compound	symmetry	functional	result
CsTlPbBi₂ intermetallic	I-4m2, tetragonal	r2SCAN+rVV10	unscreened intraband plasma energy 2.02 eV; minimum Drude plasma frequency over polarization directions 1.89 eV; energy of the lowest-lying plasmon 9.39 eV; fraction of incident sunlight absorbed by an opaque specimen 54 %; luminous transmittance of a 10 nm thick film 24 %; hyperbolic window width 0.00 eV
Sr₃Pt₄Ga₇ intermetallic	C2/m, monoclinic	r²SCAN	unscreened intraband plasma energy 3.69 eV; minimum Drude plasma frequency over polarization directions 2.61 eV; energy of the lowest-lying plasmon 13.12 eV; −Re(ε)/Im(ε) at a wavelength of 633 nm 0.56; fraction of incident sunlight absorbed by an opaque specimen 33 %; luminous transmittance of a 10 nm thick film 26 %
MgRh2In	P4/mmm	r²SCAN	unscreened intraband plasma energy 5.48 eV; energy of the lowest-lying plasmon 16.44 eV; −Re(ε)/Im(ε) at a wavelength of 633 nm 0.09; fraction of incident sunlight absorbed by an opaque specimen 41 %; luminous transmittance of a 10 nm thick film 26 %; hyperbolic window width 0.00 eV
Mn₃NiIr₄ intermetallic	Pmmm, orthorhombic	r²SCAN	unscreened intraband plasma energy 4.70 eV; minimum Drude plasma frequency over polarization directions 4.28 eV; fraction of incident sunlight absorbed by an opaque specimen 34 %; luminous transmittance of a 10 nm thick film 10 %; hyperbolic window width 0.00 eV; ⟨ε_2^inter⟩ (800–2500 nm) 53
SrRh₆P₄ (strontium rhodium phosphide)	P-6m2, hexagonal	r²SCAN	unscreened intraband plasma energy 3.06 eV; energy of the lowest-lying plasmon 18.81 eV; fraction of incident sunlight absorbed by an opaque specimen 48 %; luminous transmittance of a 10 nm thick film 21 %; hyperbolic window width 0.00 eV; ⟨ε_2^inter⟩ (800–2500 nm) 24
YPtGa₂Al₄ intermetallic	P4/mmm, tetragonal	r²SCAN	unscreened intraband plasma energy 4.43 eV; minimum Drude plasma frequency over polarization directions 4.26 eV; energy of the lowest-lying plasmon 15.55 eV; fraction of incident sunlight absorbed by an opaque specimen 42 %; luminous transmittance of a 10 nm thick film 21 %; hyperbolic window width 0.00 eV
SrInGe	P63/mmc	r²SCAN	unscreened intraband plasma energy 2.10 eV; minimum Drude plasma frequency over polarization directions 1.73 eV; energy of the lowest-lying plasmon 11.95 eV; fraction of incident sunlight absorbed by an opaque specimen 50 %; luminous transmittance of a 10 nm thick film 22 %; hyperbolic window width 0.00 eV
TiTaB₄ (titanium tantalum boride)	I-4m2, tetragonal	r²SCAN	unscreened intraband plasma energy 6.30 eV; minimum Drude plasma frequency over polarization directions 5.85 eV; energy of the lowest-lying plasmon 23.58 eV; −Re(ε)/Im(ε) at a wavelength of 633 nm 0.63; fraction of incident sunlight absorbed by an opaque specimen 34 %; luminous transmittance of a 10 nm thick film 35 %
NdFe₂Si₂ (neodymium iron silicide)	I4/mmm, tetragonal	r²SCAN	unscreened intraband plasma energy 3.84 eV; minimum Drude plasma frequency over polarization directions 3.49 eV; energy of the lowest-lying plasmon 16.01 eV; fraction of incident sunlight absorbed by an opaque specimen 48 %; luminous transmittance of a 10 nm thick film 33 %; hyperbolic window width 0.00 eV
PtCu₄Au intermetallic	Pmmm, orthorhombic	r²SCAN	unscreened intraband plasma energy 6.38 eV; minimum Drude plasma frequency over polarization directions 6.30 eV; −Re(ε)/Im(ε) at a wavelength of 633 nm 0.59; fraction of incident sunlight absorbed by an opaque specimen 29 %; luminous transmittance of a 10 nm thick film 28 %; hyperbolic window width 0.00 eV
BaNi₂Ga intermetallic	P6₃/mmc, hexagonal	r²SCAN	unscreened intraband plasma energy 3.83 eV; minimum Drude plasma frequency over polarization directions 1.63 eV; energy of the lowest-lying plasmon 10.14 eV; −Re(ε)/Im(ε) at a wavelength of 633 nm 0.11; fraction of incident sunlight absorbed by an opaque specimen 44 %; luminous transmittance of a 10 nm thick film 35 %
AuIn₂Te (gold indium telluride)	Pmn2₁, orthorhombic	r2SCAN+rVV10	unscreened intraband plasma energy 3.48 eV; minimum Drude plasma frequency over polarization directions 2.70 eV; energy of the lowest-lying plasmon 12.19 eV; −Re(ε)/Im(ε) at a wavelength of 633 nm 0.01; fraction of incident sunlight absorbed by an opaque specimen 41 %; luminous transmittance of a 10 nm thick film 19 %
NiPdAgIn	F-43m	r²SCAN	unscreened intraband plasma energy 6.56 eV; energy of the lowest-lying plasmon 10.82 eV; −Re(ε)/Im(ε) at a wavelength of 633 nm 0.50; fraction of incident sunlight absorbed by an opaque specimen 34 %; luminous transmittance of a 10 nm thick film 30 %; ⟨ε_2^inter⟩ (800–2500 nm) 14
ScWC₂ (scandium tungsten carbide)	R-3m, rhombohedral	r²SCAN	unscreened intraband plasma energy 5.19 eV; minimum Drude plasma frequency over polarization directions 4.98 eV; energy of the lowest-lying plasmon 22.60 eV; fraction of incident sunlight absorbed by an opaque specimen 50 %; luminous transmittance of a 10 nm thick film 31 %; hyperbolic window width 0.00 eV
NiPdCuSn intermetallic	I-4m2, tetragonal	r²SCAN	unscreened intraband plasma energy 6.65 eV; minimum Drude plasma frequency over polarization directions 5.80 eV; energy of the lowest-lying plasmon 15.50 eV; −Re(ε)/Im(ε) at a wavelength of 633 nm 0.26; fraction of incident sunlight absorbed by an opaque specimen 37 %; luminous transmittance of a 10 nm thick film 31 %
Pd₄CuAu intermetallic	P4/mmm, tetragonal	r²SCAN	unscreened intraband plasma energy 5.89 eV; minimum Drude plasma frequency over polarization directions 5.42 eV; −Re(ε)/Im(ε) at a wavelength of 633 nm 0.67; fraction of incident sunlight absorbed by an opaque specimen 30 %; luminous transmittance of a 10 nm thick film 26 %; hyperbolic window width 0.00 eV